Calculated properties

At the PBE+D3(BJ) level, C3Zr4 [R-3m, No. 166] (at the lattice parameters of Nb4C3) shows a density of states within about 0.2 eV of the Fermi energy of 0.360 states/eV per atom.
According to PBE, CuFeO6Sr2 [Fm-3m, No. 225] has a density of states within about 0.2 eV of the Fermi energy of 0.428 states/eV per atom, a spin polarization ratio near the Fermi energy of -36.63 % and a maximum site-projected spin moment of 2.374 Bohr magnetons.